Computed values

We ran DFT-PBE on chalcopyrite magnesium silicon phosphide (+0.8% uniaxial strain along [001]) and found that its mean electron mass is 0.36 m_e.
We ran DFT-PBE on NiZrGe$_2$ (Pmn2$_1$) (+1.5% biaxial strain in the (001) plane, other dimensions held) and found that its mean distance to the nearest neighbour is 2.523 Å, its shortest distance from Ni to its first shell of neighbours is 2.453 Å and its longest distance from Ni to its first shell of neighbours is 2.506 Å.